Computed values

Mo monomer on Cu(111) with a quarter of the first-layer atoms replaced by Ag | transition-state theory on RPBE with r²SCAN+rVV10's prefactor (remark: not checked against measurements; the added element's arrangement is assumed) | single-path hopping rate in the most favourable direction at 25 °C 3.7e+06 s⁻¹ | single-path hopping rate in the most favourable direction at 100 °C 5.3e+07 s⁻¹ | single-path hopping rate in the most favourable direction at 250 °C 1.1e+09 s⁻¹ | single-path hopping rate in the most favourable direction at 400 °C 6e+09 s⁻¹
single ruthenium adatom on ruthenium (0001) with chromium on a quarter of the top-layer lattice sites | transition-state theory on RPBE with PBEsol's prefactor (remark: not checked against measurements; functionals disagree on its spin; the added element's arrangement is assumed) | single-path hopping rate in the most favourable direction at 25 °C 220 s⁻¹ | single-path hopping rate in the most favourable direction at 100 °C 23000 s⁻¹ | single-path hopping rate in the most favourable direction at 250 °C 4.7e+06 s⁻¹ | single-path hopping rate in the most favourable direction at 400 °C 9e+07 s⁻¹